formula, space group, case, theory, remark, result
Ca7NbSi4O17F, Pc, "Al on Si's site, site 2a at 0.03 0.43 0.45", r²SCAN with HSE06 band edges, -, transition level above valence band (0/-1) 1.10 eV; transition level below conduction band (0/-1) 4.49 eV
Cs3SmP2S8, P21/c, "(101) surface, ending in Cs (out of CsS) over half a plane of S, S, S (out of CsS), S (out of CsS), 2 P (out of CsP2S), CsS (out of CsP2S), Cs (out of CsS), Sm, 2 S, Cs (out of CsS), 2 S, half a plane of S, S, S (out of CsS) and 2 S, from the bulk band edges", HSE06, 4f levels left out, electron affinity 1.88 eV
V4SiC2 (100), No. 63, V4SiC2 termination above V4SiC2, r2SCAN, -, outer atoms move out from slab middle (Si) 0.27 Å; outer atoms move out from slab middle (C) -0.06 Å
Cu2ZrIn0.75Al0.25, No. 225, chemically disordered alloy, r2SCAN, -, mean nearest neighbour distances (Cu–In) 2.78 Å; mean nearest neighbour distances (Cu–Al) 2.66 Å
scheelite-type ZnSrF4, -, interstitial fluorine, HSE06, further charges may be stable, transition level above valence band (0/-1) 1.14 eV; transition level below conduction band (0/-1) 6.47 eV
Ru2CaBa3O9 (01-12), No. 164, half a plane of O termination above BaRu, r2SCAN, -, moment within spheres of topmost atoms (Ru) 0.41 μB
K2AuP, Cmcm, "Tm on Au's site, in the growth that favours it most", r²SCAN+rVV10 with HSE06 band edges, -, formation energy with Fermi level in mid gap 2.61 eV
ilmenite-type ZnSnO3, R-3, "Zn on Sn's site, in the growth that favours it most", r²SCAN with HSE06 band edges, -, formation energy with Fermi level in mid gap 2.84 eV